cubic Ca3CdF8 (space group Pm-3m) was studied in PET-OMAD-S (machine-learned potential), where its enthalpy of mixing ΔH_mix from the Fm-3m end members CaF2 and CdF2 equals 0.975 meV atom⁻¹. tetragonal CaCdF4 (space group P4/mmm) was studied in HSE06, where its enthalpy of mixing ΔH_mix from the Fm-3m end members CaF2 and CdF2 equals 1.368 meV atom⁻¹.